According to HSE06, O substituting for N (next to 6 Ta) in Ta2NbCN2 [P3m1] (1 in 8) has a substitution energy E_sub of -1.65 eV. According to HSE06, substitutional Ta on the Zr site (Ta_Zr) in Mg₂ZrTiN₄ [P2/m] (1/4 substitution) (remark: doubtful: it includes the strain energy of another functional's geometry) has a substitution energy E_sub of 0.82 eV.